Q: What does r²SCAN give for an extra Co atom in amorphous SiOₓ with x = 1.75 (q = +1, mean over supercells) (remark: not checked against measurements; the glass is a bond-switching model)?
A: The migration energy barrier to a distance of 10 Å, referenced to the lowest site is 0.80 eV.

Task: estimate the HSE06 result for interstitial As (As_i) in magnesium cadmium telluride Mg3CdTe4 (P-43m) (atomically ordered alloy) (remark: a lower state may be missing; spin-orbit coupling matters here, and is left out; the host's gap may be too narrow; this method missed its lab check).
Answer: (−1/+1) transition level above the valence band 1.42 eV and (−1/+1) transition level below the conduction band 1.33 eV

Q: What does RPBE//rev-vdW-DF2 give for the reaction ScCp3* → Sc(cyclo[CCHCHCHCH])Cp2* + H* on Al/Sc-terminated Al3Sc(111) precovered with 3.4 C2H5 per nm² (lateral cell area: 2.03 nm²) (remark: the layer rearranges into a higher form than its reference, and a lower one may exist; the surface itself rearranges; the reactant is unbound in this method, so this means little)?
A: The reaction barrier measured from the adsorbed reactant is 1.32 eV.

Q: What does r²SCAN give for an O atom (bonded to 3 Ga; 3.30 Å from the defect) at an O vacancy (charge 0; the missing O was bonded to 3 Ga and 1 Zn; nearest metals Ga at 1.4 Å, Ga at 1.8 Å, Zn at 2.6 Å, Ga at 2.8 Å and Ga at 3.5 Å) in amorphous Ga-Zn mixed oxide with a molar Ga-to-Zn ratio of 5:1 (remark: not checked against measurements; a learned potential made the glass; includes a lasting rearrangement of the glass; with the core hole its sign may differ)?
A: The O 1s binding energy shift in the initial-state approximation, relative to the O mean in the pristine film is -0.12 eV and the O 1s binding energy shift in the initial-state approximation, relative to the same atom without the defect is -0.31 eV.

Q: What does HSE06 on r²SCAN geometries give for BAs (F-43m) at a substitutional Zn doping level of 5.7×10²⁰ cm⁻³ (B-site dopant fraction x = 1.56%) (non-SOC calculation, ordered array of neutral impurities, host at its undoped r2SCAN lattice constants) (remark: this method missed its lab check)?
A: The optical effective mass of the undoped host at the same hole concentration in the rigid-band approximation is 0.334 m_0 and the unscreened Drude plasma frequency of the pure host with equivalent rigid-band hole doping is 1.53 eV.

Task: estimate the G0W0@ωB97X-D3(BJ)//ωB97X-D3(BJ) result for gaseous ZrI3 (name: zirconium triiodide) (remark: not checked against measurements).
Answer: binding energy of occupied level 1, counted from the highest, with levels of like energy grouped 7.9 eV, binding energy of occupied level 2, counted from the highest, with levels of like energy grouped 9.9 eV, binding energy of occupied level 3, counted from the highest, with levels of like energy grouped 10.4 eV, binding energy of occupied level 4, counted from the highest, with levels of like energy grouped 11.2 eV, binding energy of occupied level 5, counted from the highest, with levels of like energy grouped 11.8 eV and binding energy of occupied level 6, counted from the highest, with levels of like energy grouped 20.9 eV

Task: estimate the RPBE result for a single Nb adatom on bare TiC(100) (remark: the same calculation in r2SCAN+rVV10 missed its lab check on metal adatoms).
Answer: energy change on adsorbing an isolated atom on the surface (negative if bound) -4.209 eV

Task: estimate the HSE06 result for B on Si's site next to Si on Hf's site in HfSiO4 (I41/amd) (charge 0, spin 1/2, about C1 symmetry, nucleus: O with 1 Si at 1.68 Å and 1 Hf at 2.49 Å, with the most spin) (remark: a lower, rearranged state exists).
Answer: ¹⁷O A-tensor eigenvalue of smallest magnitude 54.3 MHz, intermediate-magnitude principal value of the ¹⁷O hyperfine tensor 57.1 MHz, ¹⁷O principal hyperfine coupling constant (largest in magnitude) -289 MHz and core contribution to the ¹⁷O Fermi contact term 98.0 MHz

Q: What does r²SCAN+rVV10 give for the band of the symmetric Ti-O stretch of OH bonded to three Ti (mixed with the Ti-O stretch of O bonded to three Ti; the higher in wavenumber of 2 such; 3 modes per cell) on TiN(111) with a full next-N-site layer of O, one in three of them bearing H (A_cell = 0.9 nm²) (remark: an idealized termination)?
A: The ⟨d⟩ of the stretching bonds is 2.130 angstrom, the k∥ (Cartesian, interatomic, along the bond) is 3.4 eV/Å² and the relative weight of the specified vibration in the band is 77 %.

Task: estimate the BEEF-vdW on rev-vdW-DF2 geometries result for an ordered monolayer of the amine C4H11N (R-NH2 → RNH2*, R = butyl) on unfunctionalized MgO(100) (3.25 molecules per square nanometre, with 2 in the computational cell) (remark: not checked against measurements).
Answer: reaction energy per molecule relative to the uncoated surface and gas-phase molecules (negative = favorable) -0.65 eV

Q: What does HSE06 give for polar orthorhombic (Pca21) HfO2 with Sc on 3.12% of the cation sites and P on 3.12% of the cation sites (zero external stress, one Hf30ScPO64 SQS supercell, one domain, index 1 for the long axis and 3 for the polar axis, pointing along P relative to fluorite) (remark: not checked against measurements)?
A: The C44 is 91 GPa, the C55 is 75 GPa and the C66 is 117 GPa.

Task: estimate the HSE06 on r²SCAN geometries result for an O atom (bonded to 4 Zn; 3.65 Å from the defect) at an O vacancy (charge +2; the missing O was bonded to 4 Zn; nearest metals Zn at 1.9 Å, Zn at 2.1 Å, Zn at 2.4 Å, Zn at 3.0 Å and Zn at 3.3 Å) in amorphous Ga-Zn mixed oxide with a molar Ga-to-Zn ratio of 1:2 (remark: such values missed their lab check; a learned potential made the glass).
Answer: nuclear quadrupole coupling constant C_Q of ¹⁷O 1.92 MHz

Task: estimate the harmonic transition-state theory on RPBE//rev-vdW-DF2 result for the reaction SiH4* → SiH3* + H* on Si-terminated tetragonal MoSi2(112) precovered with 3.6 (Cp) per nm² (lateral cell area: 1.65 nm²) (remark: the barrier may be too high, as the path starts above the reactants' lowest state; the layer rearranges into a higher form than its reference, and a lower one may exist; the search may have missed a lower arrangement of the layer).
Answer: common logarithm of the reaction probability per surface collision from the gas phase at 300 °C, layer blocking not included -16.9

Q: What does PBEsol give for the band of the symmetric Mo-N stretch of NH bonded to two Mo and N (mixed with the skeletal bend at NH bonded to two Mo and N; one mode per cell) at the reacting site after the step N2H4 → NHNH2* + H* (N2H4 dissociates at a bond to H) on θ_O = 0.5 ML on Mo(110), threefold hollow sites, (2×1) (A_cell = 1.1 nm²) (remark: not checked against measurements; the product may have lower forms)?
A: The infrared band strength per cell for out-of-plane polarisation is 0.4 km/mol.

Q: What does r²SCAN give for an O atom (bonded to 3 In and 1 Ga; 3.31 Å from the defect) at an O vacancy (charge +2; the missing O was bonded to 1 Ga and 3 Zn; nearest metals Zn at 2.4 Å, Zn at 2.5 Å, Zn at 2.6 Å, Ga at 2.7 Å and In at 3.1 Å) in amorphous In-Ga-Zn oxide (In:Ga:Zn = 3:2:1) (remark: such values missed their lab check; a learned potential made the glass)?
A: The nuclear quadrupole coupling constant C_Q of ¹⁷O is 3.65 MHz and the electric-field-gradient (EFG) asymmetry η is 0.57.

Q: What does r²SCAN+rVV10 give for the band of the symmetric Si-N stretch of N bonded to two C and Si (mixed with the symmetric N-C stretch of CH3 bonded to N; one mode per cell) at the reacting site after the step O-SiMe3* + SiH(NMe2)3 → O-SiH(NMe2)2* + SiMe3(NMe2) (earlier: SiMe3(NMe2) binds at O-H and loses NMe2 as HNMe2) on OH-terminated α-cristobalite SiO2(101) with 4.9 single Si-OH groups per nm² (A_cell = 1.6 nm²) (remark: not checked against measurements; the product may have lower forms)?
A: The infrared band strength per cell for out-of-plane polarisation is 0.1 km/mol.